First-principles data

We ran r2SCAN molecular dynamics on the recoil ejection of O from the surface of fluorinated bixbyite In2O3(111), with 10.1 F per nm² (PKA: O with 4 O–In bonds to the surface, depth from topmost atom: 2.36 Å, E_PKA = 8.522 eV, direction: outward normal, cell: 1.78 nm², temperature: 0 K, one trajectory) and found that its height of the O atom above its initial position at 66.39 fs is 3.57 Å and its height of the O atom above its initial position at 84.39 fs is 4.01 Å.
When the recoil ejection of O from the surface of low-cristobalite SiO2(101) bearing 4.9 OCH3/nm² (PKA: O with 2 O–Si bonds to the surface, depth from topmost atom: 3.31 Å, E_PKA = 12.02 eV, direction: outward normal, cell: 1.63 nm², temperature: 0 K, one trajectory) is calculated with r2SCAN molecular dynamics, the height of the O atom above its initial position at 75.94 fs is 3.50 Å, the height of the O atom above its initial position at 96.94 fs is 4.00 Å, the height of the O atom above its initial position at 119.44 fs is 4.53 Å and the height of the O atom above its initial position at 140.44 fs is 5.02 Å.